Calculated properties

According to r2SCAN+rVV10//rev-vdW-DF2, SiH3CH3* → CH3* + SiH3* on C54-TiSi2(111) (Si-terminated) with 17.6 Ti/nm² preadsorbed (lateral cell area: 1.36 nm²) (remark: the same calculation in rev-vdW-DF2 missed its lab check on clean surfaces' barriers; the barrier may be far too high, as the path may not begin at the reactant's lowest pose; the program warned about an electronic state; the path may rise further; only an estimate, as no saddle converged; further bonds break past the saddle) has a TS energy vs. gas-phase reactant of -0.54 eV. According to rev-vdW-DF2, F loss from RuF5* to give RuF4* and F* on the Al-terminated (100) facet of RuAl already carrying 22.3 Ru adatoms per nm² (lateral cell area: 1.07 nm²) (remark: this method missed its lab check on clean surfaces' barriers; the layer has a lower arrangement that the search missed; counts from the reactant's rearranged layer; the layer is metastable; further bonds break past the saddle) has a TS energy vs. gas-phase reactant of -5.33 eV and an E_TS(covered) − E_TS(clean), both relative to the gas phase of 2.95 eV. According to RPBE//rev-vdW-DF2, the Ru(0001) surface step CH3CH(CH3)OH(a) → CH3C(CH3)OH(a) + H(a) (1.9 MeCp/nm² preadsorbed) (lateral cell area: 1.59 nm²) (remark: any barrier to entering the layer is left out) has a TS energy vs. gas-phase reactant of 1.51 eV. At the optB88-vdW//rev-vdW-DF2 level, the reaction Ir(EtCp)(chd)* → Ir(cyclo[C(CHCH3)CHCHCHCH])(chd)* + H* on Ir(211) precovered with 5.5 H per nm² (1.82 nm² cell, chd: 1,3-cyclohexadiene) (remark: the same calculation in rev-vdW-DF2 missed its lab check on clean surfaces' barriers) shows a TS energy vs. gas-phase reactant of -2.57 eV. According to optB88-vdW//rev-vdW-DF2, Cl loss from MoCl5* to give MoCl4* and Cl* on the Si-terminated (112) facet of tetragonal-phase MoSi2 already carrying 5.6 I adatoms per nm² (lateral cell area: 1.24 nm²) (remark: the same calculation in rev-vdW-DF2 missed its lab check on clean surfaces' barriers; the surface itself rearranges; the layer rearranges into a higher form than its reference, and a lower one may exist; the search may have missed a lower arrangement of the layer; any barrier to entering the layer is left out) has a TS energy vs. gas-phase reactant of -1.01 eV. According to rev-vdW-DF2, F loss from WF6* to give WF5* and F* on the Si-terminated (112) facet of tetragonal-phase WSi2 already carrying 6.4 Cl adatoms per nm² (lateral cell area: 1.24 nm²) (remark: this method missed its lab check on clean surfaces' barriers; the layer has a lower arrangement that the search missed; the surface itself rearranges; may include a further rebuilding of the surface) has a TS energy vs. gas-phase reactant of 0.31 eV. At the RPBE//rev-vdW-DF2 level, the dissociation of Si(CH3)3(OC(CH3)(CHC(CH3)(O)))* into acac* and Si(CH3)3* on the Cu(111) surface (acac: acetylacetonate) shows a TS energy vs. gas-phase reactant of 2.61 eV. At the r2SCAN+rVV10//rev-vdW-DF2 level, the reaction Pt(CH3)2(CO)2* → Pt(CH3)(CO)2* + CH3* on Si-terminated PtSi(011) (axes b < a < c) precovered with 15.8 Si per nm² (lateral cell area: 1.58 nm²) (remark: the same calculation in rev-vdW-DF2 missed its lab check on clean surfaces' barriers; the barrier may be too high, as the path starts above the reactants' lowest state; the surface itself rearranges; the search may have missed a lower arrangement of the layer) shows a TS energy vs. gas-phase reactant of -0.50 eV and an E_TS(covered) − E_TS(clean), both relative to the gas phase of 0.88 eV. According to RPBE//rev-vdW-DF2, the reaction SiCl3OC(CH3)(CHC(CH3)(O))* → acac* + SiCl3* on Co/Si-terminated CoSi2(110) (acac: acetylacetonate) (remark: only an estimate, as no saddle converged) has a TS energy vs. gas-phase reactant of 0.87 eV. According to RPBE//rev-vdW-DF2, the reaction Ni(CH2CHCH2)(Cp)* → Ni(Cp)* + CH2CHCH2* on Ni-terminated δ-Ni2Si(100) (axes b < a < c) precovered with 7.6 H per nm² (1.05 nm² cell) (remark: the layer rearranges into a higher form than its reference, and a lower one may exist; close to its periodic image, so may depend on the cell's size; a lower path may have been missed; only an estimate, as no saddle converged) has a TS energy vs. gas-phase reactant of 0.49 eV. At the r2SCAN+rVV10//rev-vdW-DF2 level, the reaction Cu(hfac)(cod)* → Cu(hfac)* + cod* on Al-terminated θ-CuAl2(001) precovered with 1.6 hfac per nm² (1.83 nm² cell, cod: 1,5-cyclooctadiene, hfac: hexafluoroacetylacetonate) (remark: the same calculation in rev-vdW-DF2 missed its lab check on clean surfaces' barriers; the barrier may be far too high, as the path may not begin at the reactant's lowest pose; the surface itself rearranges; the layer rearranges into a higher form than its reference, and a lower one may exist; further bonds break past the saddle) shows a TS energy vs. gas-phase reactant of -1.19 eV. At the rev-vdW-DF2 level, the reaction SiO* → O* + Si* on Si-terminated Mo3Si(110) precovered with 11.8 O per nm² (1.35 nm² cell) (remark: this method missed its lab check on clean surfaces' barriers; the layer has a lower arrangement that the search missed; the barrier may be too high, as the path starts above the reactants' lowest state; the saddle has no imaginary mode on a rigid slab; the surface itself rearranges; the layer rearranges into a higher form than its reference, and a lower one may exist; any barrier to entering the layer is left out) shows a TS energy vs. gas-phase reactant of -0.91 eV. According to RPBE//rev-vdW-DF2, SiI3OH* → SiI3* + OH* on Si-terminated Mo5Si3(110) (remark: the path may rise further; only an estimate, as no saddle converged) has a TS energy vs. gas-phase reactant of 0.42 eV. According to optB88-vdW//rev-vdW-DF2, Ti(CH3)Cl3(ads) → Ti(CH2)Cl3(ads) + H(ads) on Al-terminated Al3Ti(110), CH3-precovered at 7.1 nm⁻² (lateral cell area: 1.4 nm²) (remark: the same calculation in rev-vdW-DF2 missed its lab check on clean surfaces' barriers; the layer has a lower arrangement that the search missed; the layer rearranges into a higher form than its reference, and a lower one may exist; the search may have missed a lower arrangement of the layer; the layer is metastable; a lower path may have been missed) has a TS energy vs. gas-phase reactant of 1.62 eV. At the r2SCAN+rVV10//rev-vdW-DF2 level, the elementary step (CH3)3CNH2* → (CH3)3CNH* + H* on I-covered Mo(110) with 5.3 preadsorbed I atoms per nm² (lateral cell area: 1.12 nm²) (remark: the same calculation in rev-vdW-DF2 missed its lab check on clean surfaces' barriers; the layer rearranges into a higher form than its reference, and a lower one may exist; any barrier to entering the layer is left out) shows a TS energy vs. gas-phase reactant of 0.14 eV. At the r2SCAN+rVV10//rev-vdW-DF2 level, the reaction Al(C2H5)2(Cp)* → Al(C2H5)2* + (Cp)* on Al-terminated Ni2Al3(10-11) (remark: the same calculation in rev-vdW-DF2 missed its lab check; the barrier may be too low, as DFT didn't follow the whole path) shows a TS energy vs. gas-phase reactant of -1.99 eV. At the RPBE//rev-vdW-DF2 level, the reaction Ni(tmeda)Cl2* → Ni(CH3N(CH3)CH2CHN(CH3)CH3)Cl2* + H* on Al/Ni-terminated NiAl(110) precovered with 5.5 C2H5 per nm² (1.64 nm² cell, tmeda: tetramethylethylenediamine) (remark: the layer has a lower arrangement that the search missed; the layer rearranges into a higher form than its reference, and a lower one may exist; the search may have missed a lower arrangement of the layer; the barrier may be too low, as DFT didn't follow the whole path; only an estimate, as no saddle converged; may be bound too weakly, as this method favours another spin) shows a TS energy vs. gas-phase reactant of 4.10 eV and an E_TS(covered) − E_TS(clean), both relative to the gas phase of 1.55 eV. According to RPBE//rev-vdW-DF2, the reaction AlH3(N(CH3)3)* → AlH3* + N(CH3)3* on Rh(111) precovered with 1.3 hfac per nm² (1.57 nm² cell, hfac: hexafluoroacetylacetonate) (remark: only an estimate, as no saddle converged) has a TS energy vs. gas-phase reactant of -0.47 eV. According to optB88-vdW//rev-vdW-DF2, the reaction Co(tmeda)Cl2* → CoCl2* + tmeda* on Co/Si-terminated CoSi(100) precovered with 14.1 Si per nm² (1.56 nm² cell, tmeda: tetramethylethylenediamine) (remark: the same calculation in rev-vdW-DF2 missed its lab check on clean surfaces' barriers; the surface itself rearranges; a lower path, on which other bonds change too, may exist; only an estimate, as no saddle converged; further bonds break past the saddle) has a TS energy vs. gas-phase reactant of -1.64 eV. At the RPBE//rev-vdW-DF2 level, the reaction Ni(acac)2* → Ni(acac)* + acac* on Ni/Si-terminated NiSi(111) precovered with 5.2 Cl per nm² (1.54 nm² cell, acac: acetylacetonate) (remark: the layer rearranges into a higher form than its reference, and a lower one may exist; the search may have missed a lower arrangement of the layer; a lower path may have been missed; any barrier to entering the layer is left out; the saddle is mainly another motion than the bond's breaking; DFT didn't follow the whole path) shows a TS energy vs. gas-phase reactant of 2.03 eV. At the rev-vdW-DF2 level, the reaction RuCl2(CO)3* → RuCl2(CO)2* + CO* on Ru/Si-terminated CsCl-type RuSi(110) precovered with 6.2 CH3 per nm² (lateral cell area: 0.97 nm²) (remark: this method missed its lab check on clean surfaces' barriers; the surface itself rearranges; the layer rearranges into a higher form than its reference, and a lower one may exist) shows a TS energy vs. gas-phase reactant of -0.86 eV and an E_TS(covered) − E_TS(clean), both relative to the gas phase of 1.78 eV. At the RPBE//rev-vdW-DF2 level, the reaction Al(C2H5)3* → Al(C2H5)2* + C2H5* on Al/Sc-terminated Al3Sc(111) precovered with 2.5 (Cp) per nm² (2.03 nm² cell) (remark: any barrier to entering the layer is left out) shows a TS energy vs. gas-phase reactant of 1.28 eV. At the optB88-vdW//rev-vdW-DF2 level, H loss from SiHCl3* to give SiCl3* and H* on the Si-terminated (10-12) facet of NbSi2 already carrying 9.1 Cl adatoms per nm² (lateral cell area: 1.53 nm²) (remark: the same calculation in rev-vdW-DF2 missed its lab check on clean surfaces' barriers; the layer has a lower arrangement that the search missed; the surface itself rearranges; counts from the reactant's rearranged layer; the top may be too high, as its layer is in a higher form than the reactant's; the search may have missed a lower arrangement of the layer; may include a further rebuilding of the surface) shows a TS energy vs. gas-phase reactant of 1.42 eV. According to RPBE//rev-vdW-DF2, SiH2(CH3)2(a) → SiH2CH3(a) + CH3(a) on the nickel (111) surface (remark: the path may rise further; it probably has a faster way to split; only an estimate, as no saddle converged; further bonds break past the saddle) has a TS energy vs. gas-phase reactant of 0.37 eV.